DFT results

Within r2SCAN, Ti replacing Co at the Σ11 (113)[1-10] STGB in fluorite-structure CoSi$_{2}$ (area per solute atom of 0.94 nm²) (remark: not checked against measurements; the solute relaxes over 1 Å off that site) is found to have a minimum segregation energy over all sites, relative to a substitutional site in bulk CoSi$_{2}$ (negative if bound) of -1.33 eV.